When a freestanding sheet of Zr4N4Cl3I is calculated with r²SCAN+D3(BJ)-ATM (remark: doubtful), the EA is 4.58 eV.
Experimentally, InSb (F-43m) has an electron affinity of 4.57 eV. When the (0 0 1) facet of InSb (Pa-3) (t_film = 7.9 Å) is calculated with r²SCAN, the EA is 3.95 eV.
We ran GGA-PBE on the (1 0 0) facet of SnTiAs2Te2 (Imm2) (t_film = 3.6 Å) and found that its EA is 4.28 eV.
When the (1 0 0) facet of WHfO4 (P2_1) (t_film = 9.8 Å) is calculated with LAK, the EA is 4.23 eV.
We ran GGA-PBEsol on a nitrogen-for-oxygen substitution in a sheet of Tl2O (with 6.25% nitrogen) and found that its EA is 4.48 eV.
We ran GGA-PBE on the (11-20) facet of Hg5Se2Te3 (R3m) (t_film = 6.9 Å) and found that its EA is 4.44 eV.
As measured, AlAs (zincblende, F-43m) has an electron affinity of 3.5 eV (298 K). When the (10-10) facet of wurtzite AlAs (t_film = 6.9 Å) is calculated with r²SCAN, the EA is 3.71 eV.
When the (100) surface of rutile GeO2 (P42/mnm) (8.9 Å film) is calculated with LAK, the EA is 5.78 eV.
We ran r²SCAN on the (11-20) facet of SnSi2Ge3 (P3m1) (H-capped slab of thickness 6.1 Å) and found that its EA is 3.13 eV.
When a sheet of GaTe is calculated with GGA-PBEsol, the EA is 3.81 eV.
When the (0 0 1) facet of HfSe2 (P2_1/c) (t_film = 13.2 Å) is calculated with GGA-PBEsol, the EA is 4.46 eV.
When ZrO2 (phase not stated) is measured, the electron affinity is 2.07 eV. When the (0 1 0) facet of monoclinic ZrO2 (P2_1/c) (t_film = 10.4 Å) is calculated with GGA-PBE, the EA is 1.61 eV.
Experiment gives SnS2 (P-3m1) an electron affinity of 4.16 eV (single crystal, 300 K, slight surface contamination, possible band bending, XPS and IPES). We ran SCAN on a freestanding sheet of 4H-SnS2 (thickness of 2 layers) and found that its EA is 5.31 eV.
We ran HSE06@PBE on the (1 0 0) facet of PbBr2 (P4_2/mnm) (t_film = 17.6 Å) (remark: doubtful: the step to a band edge, which was taken from another method's bands, may not hold here) and found that its EA is 3.74 eV.
When the (1 1 0) facet of chalcopyrite InAgSe2 (t_film = 10.7 Å) is calculated with r²SCAN, the EA is 4.56 eV.
We ran PBE+D3(BJ) on the (1 1 0) facet of Li2ClBr (P4/mmm) (t_film = 21.4 Å) and found that its EA is 1.34 eV.
We ran DFT-LDA on the (0 0 1) facet of beta-TaNO (P2_1/c) (t_film = 10.1 Å) and found that its EA is 5.47 eV.
We ran PBE+D3(BJ) on a freestanding sheet of WMoS4 (Cm) (thickness of 2 layers) (remark: doubtful) and found that its EA is 4.05 eV.
When the (11-20) facet of Li4SrCTe (R3m) (t_film = 10.6 Å) is calculated with r²SCAN+D3(BJ) (remark: doubtful: the cells may differ in a second way, such as a distortion that only some of them made, so their differences needn't come from the stated change), the EA is 2.33 eV.
We ran WC on a freestanding sheet of AlCl3 and found that its EA is 2.66 eV.
We ran rev-vdW-DF2 on a freestanding sheet of Ge2Bi2Se5 (P-3m1) (1-layer) and found that its EA is 5.02 eV.
We ran GGA-PBE on the (11-20) facet of HgZnSTe (R3m) (t_film = 8.6 Å) and found that its EA is 4.43 eV.
We ran HSE on a sheet of AsGaSe2Te (Cm) (1 layer) (remark: doubtful) and found that its EA is 5.37 eV.
Experiment gives In2O3 (Ia-3) an electron affinity of 4.45 eV. We ran GGA-PBEsol on the (0001) surface of corundum-type In2O3 (R-3c) (14.6 Å film) and found that its EA is 5.23 eV.
When the (11-20) facet of ZnMgO2 (R3m) (t_film = 4.8 Å) is calculated with r²SCAN+rVV10, the EA is 3.22 eV.
When the (001) surface of Ag2CO3 (P21/m) (5.0 Å film) is calculated with PW91, the EA is 4.33 eV.
We ran PBE+D3(BJ) on a freestanding sheet of TiHf3S8 (P-3m1) (1-layer) and found that its EA is 5.51 eV.
When the (100) surface of Ba2PbAs2 (Cmc21) (8.9 Å film) is calculated with PBEsol+D3, the EA is 2.28 eV.
We ran GGA-PBE on a freestanding sheet of Si5GeP6 and found that its EA is 3.98 eV.
We ran r²SCAN+D3(BJ) on a sheet of TiPtSe2Te2 (Cm) (1 layer) (remark: doubtful) and found that its EA is 4.60 eV.
When a freestanding sheet of Hf3Se5Te is calculated with PBE0@PBE, the EA is 4.21 eV.
We ran rev-vdW-DF2 on a freestanding sheet of CdPSe3 (R-3) (1-layer) and found that its EA is 4.50 eV.